formula; space group; system; functional; remark; calculated band gap [eV]
Zr2SeTe3; P-3m1; two-dimensional structure, 2 ML; HISS; doubtful; 0.21
intermetallic Mg3Y2; P4/mmm; (110) surface, 7.9 Å thick film; DFT-HSE06; -; 0.00